Calculated properties

At the HSE06+SOC level, holes in PtSe₂ (platinum diselenide) (space group #166) shows a Seebeck coefficient at 300 K and a carrier concentration of 1e+18 cm⁻³ of 492 μV K⁻¹, a Seebeck coefficient at 300 K and a carrier concentration of 1e+19 cm⁻³ of 295 μV K⁻¹, a Seebeck coefficient at 300 K and a carrier concentration of 1e+20 cm⁻³ of 118 μV K⁻¹ and a Seebeck coefficient at 300 K and a carrier concentration of 1e+21 cm⁻³ of 30 μV K⁻¹.
According to r2SCAN+SOC, Bi2MgTe4 (space group R-3m) (remark: The undoped crystal's own electrons and holes change the coefficient by 10 μV/K or more up to 10¹⁹ per cm³ at 600 K and up to 10²⁰ at 900 K, and the second set's often at heavier doping and lower temperature too. Those values, of which some even have their sign reversed, hang on the gap, and on giving electrons and holes the same relaxation time. r2SCAN usually makes a gap too narrow. HSE06 gives these bands a gap of 0.32 eV) has an intrinsic electron or hole concentration at 300 K of 5.3e+16 per cm³, an intrinsic electron or hole concentration at 600 K of 2.2e+18 per cm³ and an intrinsic electron or hole concentration at 900 K of 1.1e+19 per cm³.
According to r2SCAN+SOC, SrCaZnN2 (space group I4mm) (remark: The undoped crystal's own electrons and holes change the coefficient by 10 μV/K or more up to 10¹⁸ per cm³ at 900 K, and the second set's often at heavier doping and lower temperature too. Those values hang on the gap, and on giving electrons and holes the same relaxation time. r2SCAN usually makes a gap too narrow. HSE06 gives these bands a gap of 1.68 eV) has an intrinsic electron or hole concentration at 600 K of 4.2e+15 per cm³ and an intrinsic electron or hole concentration at 900 K of 3.6e+17 per cm³.
At the DFT (r2SCAN) level, γ-sodium aluminate (T = 300 K) shows a 50% thermal conductivity accumulation frequency of 64 cm⁻¹ and a 90% thermal conductivity accumulation frequency of 292 cm⁻¹.